Computed values

1. sodium bismuth fluoride (NaBiF4) (space group R-3m, No. 166): PBEsol+D3(BJ) shear modulus (VRH average) 26.56 GPa, modulus of elasticity (Hill average) 68.14 GPa, C11 117.3 GPa, C12 50.30 GPa, C13 30.43 GPa
2. Ir4PdPtNi2Si8 (space group Cm, No. 8): SevenNet-l3i5 (machine-learned potential) shear modulus (VRH average) 38.05 GPa, modulus of elasticity (Hill average) 105.9 GPa, highest Gamma-point phonon wavenumber of the calculated cell 387.8 cm^-1, energy relative to the composition-weighted average of Ir2PtNiSi4 and Ir2PdNiSi4 in their Pm forms -0.615 meV/atom